At the r2SCAN on r2SCAN+rVV10 geometries level, a polar o-phase (Pca21) ZrO<sub>2</sub> (011) film with 8 layers of metal ions and vacuum on both sides (P ∥ c, 3 × (O → NH) per face, 38 Å² cell) (remark: not checked against measurements; it may have no barrier to the lower form; sensitive to the arrangement of H; only metastable) shows a vacuum level of the positively polarized surface relative to the negatively polarized surface of -1.02 eV.
According to PBEsol on r2SCAN+rVV10 geometries, an unsupported w-ZnO(0001) film (P6_3mc, 6 cation layers) (2×2 lateral supercell (A = 36 Å²), F⁻ anions added on the positive polar face and H⁺ cations on the negative one, 2 per face) (remark: not checked against measurements; sensitive to the arrangement of H) has a vacuum level of the positively polarized surface relative to the negatively polarized surface of 2.14 eV.
According to r2SCAN on r2SCAN+rVV10 geometries, a polar o-phase (Pca21) HfO<sub>2</sub> (111) film with 8 layers of metal ions and vacuum on both sides (polar along c, added OH⁻/H⁺ ion pairs at 1 per 45 Å² cell, anion on the positive face and cation on the negative) (remark: not checked against measurements; sensitive to the arrangement of H) has a vacuum level of the positively polarized surface relative to the negatively polarized surface of 0.70 eV.
According to PBEsol on r2SCAN+rVV10 geometries, a polar o-phase (Pca21) Hf<sub>0.5</sub>Zr<sub>0.5</sub>O<sub>2</sub> (111) film with 2 layers of metal ions and vacuum on both sides (P along c, Hf and Zr ordered on alternate planes, F substituted for 4 O per 45 Å² on each face, 2 F per O removed) (remark: not checked against measurements; it may have no barrier to the lower form; only metastable) has a vacuum level of the positively polarized surface relative to the negatively polarized surface of -0.38 eV.
According to r2SCAN on r2SCAN+rVV10 geometries, an unsupported w-GaN(0001) film (P6_3mc, 7 cation layers) (clean slab) (remark: not checked against measurements; unsure, as the film's gap is nearly or fully closed in r2SCAN+rVV10) has a vacuum level of the positively polarized surface relative to the negatively polarized surface of -2.30 eV.
According to PBEsol on r2SCAN+rVV10 geometries, an unsupported w-AlN(0001) film (P6_3mc, 6 cation layers) (2×2 in-plane supercell, A = 33 Å², 2 OH⁻ added to the positive termination and an equal number of H⁺ to the negative one) (remark: not checked against measurements; unsure, as the film's gap is nearly or fully closed in r2SCAN+rVV10; sensitive to the arrangement of H) has a vacuum level of the positively polarized surface relative to the negatively polarized surface of -2.74 eV.